DFT results

DFT-r2SCAN gives orthorhombic intermetallic Zr5TiNbBi [No. 38] (remark: doubtful: the cell and its end members may not have kept one structure) an energy of mixing from Ti6NbBi and Zr6NbBi in the Amm2 structure of 1.886 meV/atom.